First-principles data

formula & method & remark & electronic energy change of the reaction, ΔE [eV] & free energy change of the reaction at 200 °C, 1 bar of each gas [eV] & free energy change of the reaction at 300 °C, 1 bar of each gas [eV] & free energy change of the reaction at 400 °C, 1 bar of each gas [eV] \\
\hline
reaction IrCp(CO)2(g) + 29/2 O3(g) → Ir(s) + 7 CO2(g) + 29/2 O2(g) + 5/2 H2O(g) & r²SCAN+rVV10//rev-vdW-DF2 & this method missed its lab check, putting depositions too far uphill & -57.54 & -62.87 & -64.05 & -65.20 \\